DFT results

| formula | case | method | remark | result |
|---|---|---|---|---|
| adsorbate-free W(110) | surface W atom (bonded to 10 W, and to C of the adsorbate; 0.1 Å above the adsorbate-free surface's top heavy atom) beside intact adsorbed MeCHO, coverage 0.88 per nm² | r2SCAN ΔSCF on r2SCAN+rVV10 geometries | its lab check passed, but had no case like this | W 4f7/2 core-level binding energy relative to E_F (calibrated against one experimental peak) 31.26 eV; W 4f7/2 binding energy shift relative to the substrate peak -0.13 eV; W 4f7/2 initial-state shift vs. the substrate line 0.02 eV; final-state contribution to the W 4f7/2 core-level shift relative to the substrate peak -0.15 eV |
| amorphous Al2O3 between W(110) electrodes with 6.2 more O per nm² | W atom (bonded to 1 O at 2.06 Å and 10 W at 2.69 to 3.25 Å; bonded to the added O; 4.4 Å into the electrode from the electrode's outer plane) at interstitial O (3.3 Å into the electrode from the electrode's outer plane) in a stack | LAK ΔSCF on r2SCAN geometries | atoms' shifts narrowly missed their lab check; one small model of the interface; the stack has a lower, rebuilt form | W 4f7/2 core-level binding energy referenced to E_F and calibrated against one experimental peak 31.40 eV; W 4f BE shift vs. the mean BE inside the defect-free electrode 0.21 eV |
| bare Mo(110) | W atom (in ClW; bonded to Cl, and to 4 Mo of the surface) of reacted WCl5 (split into ClW (on Mo) and 4 × Cl (on Mo)), coverage 0.89 per nm² | RPBE ΔSCF on r2SCAN+rVV10 geometries | its lab check passed, but had no case like this; its calibration, in a metal, may not carry over; other products may be lower; less sure for a transition metal in a compound | W 4f7/2 core-level binding energy relative to E_F (calibrated against one experimental peak) 30.95 eV |
| clean C54-TiSi2(001) | W atom (bonded to 6 C, and to Si of the surface) of intact adsorbed W(CO)6, coverage 0.64 per nm² | PBEsol ΔSCF on r2SCAN+rVV10 geometries | its lab check passed, but had no case like this; the thin slab distorts; the surface is metastable, as it has a lower form; its calibration, in a metal, may not carry over; at best metastable, as a reacted form is lower; less sure for a transition metal in a compound | W 4f7/2 core-level binding energy relative to E_F (calibrated against one experimental peak) 31.24 eV |
| metal–insulator–metal stack of o-Hf0.5Zr0.5O2 and two W(001) contacts, enriched in oxygen by 6.0 atoms per nm² | W atom (bonded to 2 O at 2.04 to 2.07 Å and 6 W at 2.64 to 3.12 Å; in the electrode's outer plane that the polarization points towards) in a stack | PBEsol ΔSCF on r2SCAN geometries | atoms' shifts narrowly missed their lab check; one small model of the interface; the stack has a lower, rebuilt form | W 4f7/2 core-level binding energy referenced to E_F and calibrated against one experimental peak 31.39 eV; ΔE_B(W 4f) relative to the mean line inside the electrode 0.34 eV; tungsten 4f binding energy shift excluding final-state screening, measured from the average line inside the electrode 0.45 eV; final-state term of ΔE_B(W 4f) relative to the mean E_B in the electrode interior -0.11 eV |
| amorphous HfO2 capacitor with W(110) electrodes and 6.2 excess O atoms per nm² | W atom (bonded to 14 W at 2.73 to 3.21 Å; 4.5 Å into the electrode from the electrode's outer plane) in a stack | PBEsol ΔSCF on r2SCAN geometries | atoms' shifts narrowly missed their lab check; one small model of the interface; the stack has a lower, rebuilt form | W 4f7/2 core-level binding energy referenced to E_F and calibrated against one experimental peak 31.11 eV; ΔE_B(W 4f) relative to the mean line inside the electrode -0.01 eV; tungsten 4f binding energy shift excluding final-state screening, measured from the average line inside the electrode -0.01 eV; final-state term of ΔE_B(W 4f) relative to the mean E_B in the electrode interior 0.00 eV |
| adsorbate-free Ir(111) | W atom (bonded to 6 C) of intact adsorbed W(CO)6, coverage 0.98 per nm² | r2SCAN ΔSCF on r2SCAN+rVV10 geometries | its lab check passed, but had no case like this; its calibration, in a metal, may not carry over; at best metastable, as a reacted form is lower; less sure for a transition metal in a compound | W 4f7/2 core-level binding energy relative to E_F (calibrated against one experimental peak) 31.36 eV |
| adsorbate-free (111) surface of CoSi2 with Si/Co/Si as its top three atomic layers | W atom (in C5O5W; bonded to 5 C, and to 2 Si and Co of the surface) of reacted W(CO)6 (split into C5O5W (on Co and Si) and CO (on Co)), coverage 0.91 per nm² | r2SCAN ΔSCF on r2SCAN+rVV10 geometries | its lab check passed, but had no case like this; its calibration, in a metal, may not carry over; other products may be lower; less sure for a transition metal in a compound | W 4f7/2 core-level binding energy relative to E_F (calibrated against one experimental peak) 31.38 eV |
| bare NiSi(010), in the setting Pnma, whose b is the shortest axis | W atom (in Cl4W; bonded to 4 Cl, and to Si and 2 Ni of the surface) of reacted WCl6 (split into Cl4W (on Ni and Si) and 2 × Cl (on Si)), coverage 0.89 per nm² | PBEsol ΔSCF on r2SCAN+rVV10 geometries | its lab check passed, but had no case like this; the thin slab distorts; the surface is metastable, as it has a lower form; its calibration, in a metal, may not carry over; other products may be lower; less sure for a transition metal in a compound | W 4f7/2 core-level binding energy relative to E_F (calibrated against one experimental peak) 32.20 eV |
| hydroxylated monoclinic HfO2(-111), with 2.3 terminal OH and 2.3 bridging OH per nm² | W atom (bonded to 6 F, and to 2 O of the surface) of intact adsorbed WF6, coverage 0.76 per nm² | PBEsol ΔSCF on r2SCAN+rVV10 geometries | its lab check passed, but had no case like this; its calibration, in a metal, may not carry over; less sure, as electrons probably drifted into a level that the hole pulls down; functionals disagree widely; less sure for a transition metal in a compound | W 4f7/2 binding energy (referenced to the vacuum level of the adsorbate-free surface, calibrated to one measured line) 41.81 eV |